First-principles data

Compound & System & Functional & Remark & Result \\
\hline
SiHMe3 adsorbed on fluorinated α-Al2O3(0001), with 15.3 bridging F per nm² & 0.73 intact molecules per nm² & RPBE-D3//r2SCAN+rVV10 & not checked against measurements & ΔE$_{ads}$ (negative means binding) -0.30 eV \\
adsorbed HCl on Co(0001) & - & RPBE//rev-vdW-DF2 & the same calculation in rev-vdW-DF2 missed its lab check & binding energy to the surface (negative if bound) 0.18 eV \\
α-cristobalite SiO$_{2}$(101) (4.9 single silanols per nm²) with adsorbed WOF$_{4}$ & 0.61 intact molecules per nm² & RPBE-D3//r2SCAN+rVV10 & the same calculation in r2SCAN+rVV10 missed its lab check & ΔE$_{ads}$ (negative means binding) -0.81 eV \\
F$_{2}$/m-HfO$_{2}$($\bar{1}$11), hydroxylated (terminal OH: 2.3 nm⁻², bridging OH: 2.3 nm⁻², H$_{2}$O: 2.3 nm⁻²) & 0.76 intact molecules per nm² & HSE06-D3//r2SCAN+rVV10 & not checked against measurements; at best metastable, as a reacted form is lower in r2SCAN+rVV10 & ΔE$_{ads}$ (negative means binding) 0.09 eV \\
W(CO)6 adsorbed on hydroxylated wurtzite ZnO(10-10), with 3.0 terminal OH, 3.0 bridging OH and 3.0 H2O per nm² & coverage 0.75 per nm², intact & ωB97M-V//r2SCAN+rVV10 & not checked against measurements & ΔE$_{ads}$ (negative means binding) -0.58 eV \\
WCl$_{5}$ on β-Si$_{3}$N$_{4}$(0001) with 6.0 F and 6.0 NH per nm² & 0.67 intact molecules per nm² & ωB97M-V//r2SCAN+rVV10 & not checked against measurements & ΔE$_{ads}$ (negative means binding) -0.72 eV \\
MeSO3H adsorbed on Si(100)-(2×1), with one OH and one H on each dimer, and every OH on the same side of the row & 0.85 intact molecules per nm² & r2SCAN+rVV10 & not checked against measurements; at best metastable, as a reacted form is lower in r2SCAN+rVV10 & ΔE$_{ads}$ (negative means binding) -0.95 eV \\
atomic F adsorbed on Ru(0001) precovered with 9.8 NH per nm² & 1.02 nm² cell & rev-vdW-DF2 & this method missed its lab check on clean surfaces; the layer rearranges into a higher form than its reference, and a lower one may exist & binding energy to the surface (negative if bound) -4.26 eV; E$_{ads}$ − E$_{ads}$(clean surface), positive if weaker 0.02 eV \\
CF3 adsorbed on bare NiAl(110) & coverage 1.08 per nm², intact & r2SCAN+rVV10 & this method missed its lab check; at best metastable, as a reacted form is lower in r2SCAN+rVV10 & ΔE$_{ads}$ (negative means binding) -1.49 eV \\
B2H6 adsorbed on TiN(111), with a full layer of O in the places of the next N & coverage 1.08 per nm², intact & rev-vdW-DF2 & not checked against measurements; an idealized termination & ΔE$_{ads}$ (negative means binding) -0.22 eV \\
MeOH adsorbed on hydroxylated monoclinic ZrO2(-111), with 4.5 bridging OH per nm² & 0.75 intact molecules per nm² & r2SCAN+rVV10 in VASP & not checked against measurements; a bond of the surface opens & ΔE$_{ads}$ (negative means binding) -1.36 eV \\
adsorbed AlHCl$_{2}$ on Al-terminated θ-CuAl$_{2}$(001) & - & r2SCAN+rVV10//rev-vdW-DF2 & the same calculation in rev-vdW-DF2 missed its lab check & binding energy to the surface (negative if bound) -1.91 eV; formation energy relative to Al(s), HCl(g) and H$_{2}$(g) -3.59 eV \\
NF3 adsorbed on bare W(110) & coverage 0.88 per nm², intact & r2SCAN+rVV10 & this method missed its lab check; at best metastable, as a reacted form is lower in r2SCAN+rVV10 & ΔE$_{ads}$ (negative means binding) -0.52 eV \\
EtI adsorbed on bare Mo(110) & coverage 0.89 per nm², intact & r2SCAN+rVV10 & this method missed its lab check; at best metastable, as a reacted form is lower in r2SCAN+rVV10 & ΔE$_{ads}$ (negative means binding) -1.56 eV \\
NO on Si-terminated Mo$_{3}$Si(110) & - & r2SCAN+rVV10//rev-vdW-DF2 & the same calculation in rev-vdW-DF2 missed its lab check & binding energy to the surface (negative if bound) -2.17 eV; formation energy taking NH$_{3}$(g), H$_{2}$O(g) and H$_{2}$(g) as reference states 2.29 eV \\
cyclo[CH(SiCl$_{3}$)CHCHCHCH] adsorbate on the Si-terminated (112) facet of tetragonal MoSi$_{2}$ & - & r2SCAN+rVV10//rev-vdW-DF2 & the same calculation in rev-vdW-DF2 missed its lab check & binding energy to the surface (negative if bound) -2.01 eV; formation energy w.r.t. HCl(g) + SiH$_{4}$(g) + CH$_{4}$(g) + H$_{2}$(g) 2.07 eV \\
AlCl3 adsorption on fluorinated bixbyite In2O3(111), bridging F coverage 3.4 nm⁻² & intact molecule, surface coverage 0.56 nm^-2 & RPBE-D3//r2SCAN+rVV10 & not checked against measurements; counts from the monomer, though the vapour can be largely dimers; a bond of the surface opens & ΔE$_{ads}$ (negative means binding) -2.15 eV \\
SF6 adsorbed on bare Cu(111) & coverage 1.14 per nm², intact & r2SCAN+rVV10 & this method missed its lab check; at best metastable, as a reacted form is lower in r2SCAN+rVV10 & ΔE$_{ads}$ (negative means binding) -0.27 eV \\
SiH$_{4}$ adsorbed on the Rh(111) surface with 1.9 preadsorbed acetylacetonate ligands per nm² & 1.57 nm² cell, acac: acetylacetonate & rev-vdW-DF2 & this method missed its lab check on clean surfaces; an adsorbed state may be short-lived; it may split as it lands & binding energy to the surface (negative if bound) -0.40 eV \\